Hf1 O6 Sn1 Sr2 (Fm-3m)
functional: PBE
formation enthalpy: -2.80 eV per atom

Au1 Fe3 La2 Si4 (P-4m2)
functional: PBE
remark: not the ground state
average DOS within approximately ±0.2 eV of the Fermi level: 0.696 states/eV per atom
spin polarisation in the vicinity of the Fermi level: 13.25 %
largest on-site spin moment: 1.314 μB